Calculated properties

| crystal | case | theory | remark | result |
|---|---|---|---|---|
| w-AlN | magnesium–magnesium complex (Mg_Al–Mg_Al), charge 0, spin 1, about Cs symmetry, nucleus: N with 2 Al at 1.87 Å and 2 Mg at 2.02 to 2.19 Å, with the most spin | PBEsol on HSE06 geometries | - | ¹⁴N isotropic hyperfine coupling constant 5.29 MHz; nitrogen-14 anisotropic hyperfine parameter (A∥ − a)/2 11.9 MHz; e²Qq/h (¹⁴N) 4.15 MHz; integrated spin magnetization in the atom's Voronoi volume 0.533 electrons |
| wurtzite GaN | iron–zinc complex (Fe_Ga–Zn_Ga), charge 0, spin 2, about C1 symmetry, nucleus: N with 1 Fe at 1.95 Å and 3 Ga at 1.95 to 1.97 Å, 1.95 Å from the atom with the most spin | r2SCAN on HSE06 geometries | in a test radical the isotropic part was over 25% off the all-electron value | ¹⁴N isotropic hyperfine coupling constant 8.49 MHz; nitrogen-14 anisotropic hyperfine parameter (A∥ − a)/2 1.54 MHz |